Simulation summary

An O atom (bonded to C, and to Cu of the surface) of intact adsorbed MeCHO on pristine Cu(111) (coverage = 1.14/nm2) was studied in r2SCAN ΔSCF on r2SCAN+rVV10 geometries, where its O 1s binding energy (referenced to the Fermi level, calibrated to one measured line) equals 531.79 eV.